Crystal  Space group  Case  Method  Remark  Result
gas-phase protolysis Mo((CH3)3CN)2(N(CH3)2)2 + HI → Mo((CH3)3CN)2(N(CH3)2)I + HN(CH3)2  -  -  ωB97X-D3(BJ)  -  Mo-I distance (new bond in the first product) 2.64 Å; Mo-I Mayer bond order (new bond in the first product) 0.97; Hirshfeld charge on the Mo in the first product 0.66 e; H-N distance (new bond in the second product) 1.01 Å; H-N Mayer bond order (new bond in the second product) 0.98
GaN(0001) with Cl:Ga(top) = 3:4  -  ligand transfer Cl* + Hhfac → hfac* + HCl, which hands hfac to a top Ga atom (originally bonded to 3 N and 2 Cl), 1.05 nm² supercell  HSE06-D3(BJ)//r²SCAN+rVV10  not checked against measurements; other bonds change too; the polar slab has an unscreened field  reaction energy (from the separated reactants to the separated products) 0.62 eV; reaction energy (from the separated reactants to the adsorbed products, before desorption) 0.60 eV
gaseous Cr(CO)4(PH3)  -  name: tetracarbonyl(phosphine)chromium  r²SCAN-D4//ωB97X-D3(BJ)  not checked against measurements; the double hybrid and the other functionals disagree; a ground state's spin is unsure  adiabatic ionization energy 7.73 eV
Al7BN8  Cm  As on N's site, an ordered alloy, on the 2a site with 1 B + 3 Al neighbours at a mean 1.83 Å  G₀W₀@r²SCAN + r²SCAN relaxation energies  a charge may not be stable; the host's gap may be too narrow; not converged with the cell's size; not checked against measurements  transition level above valence band (+2/+1) 1.74 eV; transition level above valence band (+1/0) 1.52 eV
the reaction Si3H8* → SiH3SiH2SiH2* + H* on Si-terminated TaSi2(10-12) precovered with 6.5 I per nm²  -  1.53 nm² cell  harmonic transition-state theory on r²SCAN+rVV10//rev-vdW-DF2  the same calculation in rev-vdW-DF2 missed its lab check on clean surfaces' barriers; the surface itself rearranges; an adsorbed state may be short-lived; it may split as it lands; the search may have missed a lower arrangement of the layer; the barrier may be far too high, as the top wasn't joined to the reactant; no saddle, as the path falls straight to the products; further bonds break past the saddle  log10 of the forward rate constant in s⁻¹ (200 °C) -8.9; log10 of the forward rate constant in s⁻¹ (300 °C) -5.5; log10 of the forward rate constant in s⁻¹ (400 °C) -3.1
HfO2 with the monoclinic P21/c structure and dual cation substitution by La (6.25%) and W (3.12%)  -  stress-free, Hf29La2WO64 SQS supercell, one configuration  r2SCAN  not checked against measurements  mean optical permittivity 4.61
the aqueous cleavage of the Si-Si bond of SiF3-SiH(SiH3)2 (a cluster model of silicon) by F⁻  -  3 further explicit waters, etchant at 1 mol/L, associative path  r²SCAN-D4/SMD//B3LYP-D4  this method missed its lab check; in ωB97M-V/SMD it lies below a neighboring minimum, so is no barrier from that side  Gibbs energy of the fourth transition state relative to the separated reactants (2 H transfers, 25 °C) -7.6 kJ/mol
Σ9 (771)/(-5-57)[1-10] asymmetric tilt grain boundary in rock-salt MgO  -  -  PBEsol  from thin grains and few k-points, so it can be tenths of an eV off; the two grains' band edges are offset, which narrows the gap  highest occupied level relative to the bulk valence band maximum 0.96 eV; lowest empty level relative to the bulk conduction band minimum -0.93 eV
InGaZnO4  P2/m  Al on Zn's site next to interstitial O, with its cations ordered, net spin 0 μB at charge +1 and 1 μB at charge 0, in a metastable form at charge +1  HISS  a lower electronic state was found; one charge is never the lowest (negative U); such values missed their lab check  relaxation energy (charge +1, from the geometry of charge 0) 3.19 eV; Huang Rhys factor (charge +1, from the geometry of charge 0) 54; effective phonon energy (charge +1, along the +1/0 configuration coordinate) 58 meV; effective phonon energy (charge 0, along the +1/0 configuration coordinate) 38 meV
reaction SiOCH(CH3)2* → CH3CH(CH3)O* + Si* on Si/Ti-terminated C54-TiSi2(131) (axes a < b < c)  -  -  rev-vdW-DF2  -  O-Si distance in the transition state (breaking bond) 2.25 Å; magnitude of the transition state's imaginary frequency (rigid slab) 185 cm-1; net Bader charge on the adsorbate in the transition state -0.46 e; zero-point correction to the forward barrier -0.02 eV
gas-phase reaction Hf(CH3O)(MeCp)2(CH3) + SiH(NH2)3 → HfH(MeCp)2(CH3) + Si(NH2)3(OCH3)  -  second reactant: a molecular model of a hydride on nitride; surface modeled: silicon nitride  PBE0-D3(BJ)//ωB97X-D3(BJ)  not checked against measurements; the saddle lies below the separated products; part of the path wasn't followed, so the barrier may be higher  transition-state enthalpy at 298 K (relative to the separated reactants, singlet path) 16.2 kJ/mol
amorphous Al2O3 capped with amorphous ZrO2  -  O vacancy (charge 0; 4.1 Å into the amorphous ZrO2 from the interface; nearest its centre are O at 1.7 Å, O at 2.1 Å and O at 2.1 Å) in a stack  PBEsol on HSE06 geometries  atoms' shifts narrowly missed their lab check; one small model of the interface; includes a wider rearrangement of the stack  initial-state O 1s binding-energy shift caused by the defect (one atom 2.6 Å from the defect's centre) -0.06 eV; initial-state O 1s binding-energy shift caused by the defect (one atom 2.8 Å from the defect's centre) 0.01 eV; initial-state O 1s binding-energy shift caused by the defect (one atom 3.2 Å from the defect's centre) 0.01 eV; initial-state O 1s binding-energy shift caused by the defect (one atom 3.3 Å from the defect's centre) -0.02 eV; initial-state O 1s binding-energy shift caused by the defect (one atom 3.4 Å from the defect's centre) -0.24 eV; initial-state O 1s binding-energy shift caused by the defect (one atom 3.5 Å from the defect's centre) 0.07 eV
Si0.5Ge0.5(100), with OH on each dimer's Si and H on its Ge, on alternate sides of the row  -  band of the Si-O stretch of OH bonded to Si (mixed with the motion of the slab's own bonds; bend of OH bonded to Si; 2 modes per cell) at the reacting site after the step O-H* + HfCl4 → O-HfCl3* + HCl, 1.2 nm² cell  r²SCAN+rVV10  one random arrangement of the alloy; the product may have lower forms  harmonic wavenumber (intensity-weighted mean) 896 cm-1; harmonic wavenumber with D in place of H 848 cm-1
beryllium-doped HfO2 in the polar Pca2_1 phase, Be on 3.12% of cation sites with compensating V_O on 1.56% of O sites  -  (111) thin film, in-plane biaxial strain +2%, one Hf31BeO63 quasirandom supercell, homogeneous ferroelectric switching along the polar/spacer layer-exchange path  r2SCAN  not checked against measurements  energy of the reversed state relative to the start, with the dopants left in place 2.2 meV per formula unit; spontaneous polarization (half the charge switched along c) 39.0 μC/cm²
monoclinic Ga2O3  -  Tc on Ga's site, charge +3, spin 1/2, on the Ga site with 4 O at a mean 1.84 Å, about Cs symmetry, nucleus: Ga with 4 O at 1.81 to 1.97 Å, 3.16 Å from the atom with the most spin, mean of 2 alike  PBEsol on HSE06 geometries  -  quadrupole coupling eQVzz/h of ⁶⁹Ga 52.2 MHz; net spin on the atom (in its Voronoi cell) 0.008 electrons
elementary step H2* → 2H* on Mo(321) in the presence of 3.0 (CH3)3CN* per nm²  -  supercell area of 1.67 nm²  RPBE//rev-vdW-DF2  not checked against measurements; the layer rearranges into a higher form than its reference, and a lower one may exist; an adsorbed state may be short-lived; it may split as it lands; the layer has a lower arrangement that the search missed; the search may have missed a lower arrangement of the layer  reaction energy (each species adsorbed separately) -1.82 eV